Calculations on [WO(O2)3]²⁻(aq) (roughly pentagonal bipyramidal, singlet, ligand bound by 6 O; ligand, in any protonation state: peroxide) with ωB97M-V/SMD//B3LYP-D4 with 12 explicit outer waters yield a combined IAO charge of all outer-sphere H2O molecules of -0.50 e.
Calculations on [Ga(C6H4NO2)(H2O)4]2+ in water (octahedral, singlet, ligand bound by 1 carboxyl O and 1 ring N; ligand, in any protonation state: picolinate) with ωB97M-V/SMD//B3LYP-D4 with 12 explicit outer waters yield a combined IAO charge of all outer-sphere H2O molecules of 0.61 e.
With ωB97M-V/SMD//B3LYP-D4 with 12 explicit outer waters, we obtain for aqueous-phase [WO2F(OH)(H2O)2] (six-coordinate octahedral, total spin 0) a combined IAO charge of all outer-sphere H2O molecules of 0.12 e.
Calculations on [Pb(C2H3N3)(H2O)5]2+ in water (pentagonal pyramidal, singlet, ligand bound by 1 ring N, protonated at ring N; ligand, in any protonation state: 1,2,4-triazole) with ωB97M-V/SMD//B3LYP-D4 with 12 explicit outer waters yield a combined IAO charge of all outer-sphere H2O molecules of 0.50 e.
With ωB97M-V/SMD//B3LYP-D4 with 12 explicit outer waters, we obtain for [CuF3]²⁻(aq) (T-shaped, singlet) (remark: a species may have a lower form) a combined IAO charge of all outer-sphere H2O molecules of -0.63 e.
With ωB97M-V/SMD//B3LYP-D4 with 12 explicit outer waters, we obtain for the [In(C2H7NO)2(H2O)2]³⁺ complex in water (octahedral, singlet, ligand bound by 2 alcohol OH and 2 amine N, protonated at coordinated alcohol O ×2; ligand, in any protonation state: ethanolamine) a combined IAO charge of all outer-sphere H2O molecules of 0.55 e.
Calculations on aqueous-phase [HfF2(OH)2(H2O)2] (six-coordinate octahedral, total spin 0) with ωB97M-V/SMD//B3LYP-D4 with 12 explicit outer waters yield a combined IAO charge of all outer-sphere H2O molecules of 0.20 e.
With ωB97M-V/SMD//B3LYP-D4 with 12 explicit outer waters, we obtain for the aqueous [Cu(C7H6N2)(OH)(H2O)3]⁺ ion (square pyramidal, doublet, ligand bound by 1 ring N, protonated at ring N; ligand, in any protonation state: benzimidazole) a combined IAO charge of all outer-sphere H2O molecules of 0.18 e.
With ωB97M-V/SMD//B3LYP-D4 with 12 explicit outer waters, we obtain for the aqueous [VF2(OH)(H2O)3]⁺ ion (octahedral coordination, spin doublet) a combined IAO charge of all outer-sphere H2O molecules of 0.62 e.
Calculations on aqueous [CeF5(H2O)2]⁻ (pentagonal bipyramidal, singlet) with ωB97M-V/SMD//B3LYP-D4 with 12 explicit outer waters yield a combined IAO charge of all outer-sphere H2O molecules of -0.11 e.
Calculations on aqueous [VO(H3SiO4)(OH)2] (tetrahedral, singlet, ligand bound by 1 O, protonated at O ×3; ligand, in any protonation state: silicate) with ωB97M-V/SMD//B3LYP-D4 with 12 explicit outer waters yield a combined IAO charge of all outer-sphere H2O molecules of 0.33 e.
Calculations on the aqueous [CaCl(H2O)6]⁺ ion (pentagonal bipyramid, spin multiplicity 1) with ωB97M-V/SMD//B3LYP-D4 with 12 explicit outer waters yield a combined IAO charge of all outer-sphere H2O molecules of 0.26 e.
With ωB97M-V/SMD//B3LYP-D4 with 12 explicit outer waters, we obtain for the aqueous [RuF(OH)2(H2O)3]⁺ ion (six-coordinate octahedral, total spin 1) a combined IAO charge of all outer-sphere H2O molecules of 0.50 e.
Calculations on aqueous [Ta(C2H6O7P2)(OH)3(H2O)] (octahedral, singlet, ligand bound by 2 phosphoryl O, protonated at alcohol O and phosphoryl O ×2; ligand, in any protonation state: 1-hydroxyethane-1,1-diphosphonate) with ωB97M-V/SMD//B3LYP-D4 with 12 explicit outer waters yield a combined IAO charge of all outer-sphere H2O molecules of 0.45 e.
Calculations on the aqueous [Ga(S2O3)(H2O)5]⁺ ion (octahedral, singlet, ligand bound by 1 S; ligand, in any protonation state: thiosulfate) with ωB97M-V/SMD//B3LYP-D4 with 12 explicit outer waters yield a combined IAO charge of all outer-sphere H2O molecules of 0.51 e.
Calculations on aqueous-phase [Ba(HPO4)(H2O)7] (square antiprismatic, singlet, ligand bound by 1 phosphoryl O, protonated at phosphoryl O; ligand, in any protonation state: phosphate) with ωB97M-V/SMD//B3LYP-D4 with 12 explicit outer waters yield a combined IAO charge of all outer-sphere H2O molecules of 0.00 e.
With ωB97M-V/SMD//B3LYP-D4 with 12 explicit outer waters, we obtain for aqueous [Ni(C2H4NO2)2(H2O)2] (octahedral, triplet, ligand bound by 2 amine N and 2 carboxyl O; ligand, in any protonation state: glycinate) a combined IAO charge of all outer-sphere H2O molecules of -0.07 e.
With ωB97M-V/SMD//B3LYP-D4 with 12 explicit outer waters, we obtain for [HfF(OH)(H2O)5]2+ in water (pentagonal bipyramid, spin multiplicity 1) a combined IAO charge of all outer-sphere H2O molecules of 0.74 e.
Calculations on [Bi(C2H3O2)(H2O)6]2+ in water (dodecahedral, singlet, ligand bound by 2 carboxyl O; ligand, in any protonation state: acetate) with ωB97M-V/SMD//B3LYP-D4 with 12 explicit outer waters (remark: a structure keeps a stray imaginary mode) yield a combined IAO charge of all outer-sphere H2O molecules of 0.54 e.
With ωB97M-V/SMD//B3LYP-D4 with 12 explicit outer waters, we obtain for the aqueous [Zn(C3H6NO2)(H2O)4]⁺ ion (octahedral, singlet, ligand bound by 1 amine N and 1 carboxyl O; ligand, in any protonation state: L-alaninate) a combined IAO charge of all outer-sphere H2O molecules of 0.26 e.
With ωB97M-V/SMD//B3LYP-D4 with 12 explicit outer waters, we obtain for [HfCl5(H2O)]⁻ in aqueous solution (six-coordinate octahedral, total spin 0) a combined IAO charge of all outer-sphere H2O molecules of 0.06 e.
With ωB97M-V/SMD//B3LYP-D4 with 12 explicit outer waters, we obtain for [Ga(C2H4NO2)(H2O)4]2+ in water (octahedral, singlet, ligand bound by 1 amine N and 1 carboxyl O; ligand, in any protonation state: glycinate) a combined IAO charge of all outer-sphere H2O molecules of 0.64 e.
Calculations on [As(C2O4)(OH)4]⁻ in aqueous solution (octahedral, singlet, ligand bound by 2 carboxyl O; ligand, in any protonation state: oxalate) with ωB97M-V/SMD//B3LYP-D4 with 12 explicit outer waters yield a combined IAO charge of all outer-sphere H2O molecules of -0.10 e.
Calculations on the aqueous [Zn(CHO2)(H2O)5]⁺ ion (octahedral, singlet, ligand bound by 1 carboxyl O; ligand, in any protonation state: formate) with ωB97M-V/SMD//B3LYP-D4 with 12 explicit outer waters yield a combined IAO charge of all outer-sphere H2O molecules of 0.36 e.
Calculations on aqueous [CuF4(H2O)]²⁻ (square pyramidal, doublet) with ωB97M-V/SMD//B3LYP-D4 with 12 explicit outer waters yield a combined IAO charge of all outer-sphere H2O molecules of -0.55 e.
With ωB97M-V/SMD//B3LYP-D4 with 12 explicit outer waters, we obtain for [Ru(C3H4N2)(H2O)5]2+ in water (octahedral, singlet, ligand bound by 1 ring N, protonated at ring N; ligand, in any protonation state: imidazole) a combined IAO charge of all outer-sphere H2O molecules of 0.61 e.
Calculations on aqueous-phase [Cu(C7H3NO4)(H2O)2] (square pyramidal, doublet, ligand bound by 2 carboxyl O and 1 ring N; ligand, in any protonation state: dipicolinate) with ωB97M-V/SMD//B3LYP-D4 with 12 explicit outer waters yield a combined IAO charge of all outer-sphere H2O molecules of 0.01 e.
Calculations on aqueous-phase [NbO(C5H7O2)(OH)2(H2O)] (octahedral, singlet, ligand bound by 2 carbonyl O; ligand, in any protonation state: acetylacetonate) with ωB97M-V/SMD//B3LYP-D4 with 12 explicit outer waters yield a combined IAO charge of all outer-sphere H2O molecules of 0.01 e.
With ωB97M-V/SMD//B3LYP-D4 with 12 explicit outer waters, we obtain for [Co(H2PO4)(H2O)5]2+ in water (octahedral, singlet, ligand bound by 1 phosphoryl O, protonated at phosphoryl O ×2; ligand, in any protonation state: phosphate) (remark: a structure keeps a stray imaginary mode) a combined IAO charge of all outer-sphere H2O molecules of 0.88 e.
With ωB97M-V/SMD//B3LYP-D4 with 12 explicit outer waters, we obtain for aqueous [WO(C6H4O2)(C6H5O2)(OH)] (octahedral, singlet, ligand bound by 3 phenolic O and 1 phenolic OH, protonated at coordinated phenolic O; ligand, in any protonation state: catecholate) a combined IAO charge of all outer-sphere H2O molecules of 0.20 e.
With ωB97M-V/SMD//B3LYP-D4 with 12 explicit outer waters, we obtain for [SnF5(OH)]²⁻(aq) (six-coordinate octahedral, total spin 0) a combined IAO charge of all outer-sphere H2O molecules of -0.36 e.
Calculations on the aqueous [Mn(HO2)2(H2O)4]⁺ ion (octahedral, quintet, ligand bound by 2 O, protonated at O ×2; ligand, in any protonation state: peroxide) with ωB97M-V/SMD//B3LYP-D4 with 12 explicit outer waters yield a combined IAO charge of all outer-sphere H2O molecules of 0.36 e.